compound  space group  system  functional  remark  result  expt.
Rb2Cu2HfTe4  C222  Bi substituting for Te, 1 in 16  ωB97X  doubtful  calculated widest gap near the Fermi level 5.000 eV  -
RaGa2SiSe6  P1  -  M06-SX  -  calculated widest gap near the Fermi level 3.570 eV; calculated gap between filled and empty levels 3.570 eV  -
chalcopyrite CuGaS2  -  -  DD-RSH-CAM  -  calculated widest gap near the Fermi level 2.716 eV; calculated gap between filled and empty levels 2.716 eV  band gap 2.43 eV (chalcopyrite, 300 K)
Na2BiSbTe4  P2/m  Si substituting for Sb, 1 in 4  hybrid DFT (HSE06)  -  calculated widest gap near the Fermi level 0.547 eV; calculated gap between filled and empty levels 0.298 eV; net spin moment of the cell 1 μB; largest spin moment on one atom 0.184 μB  -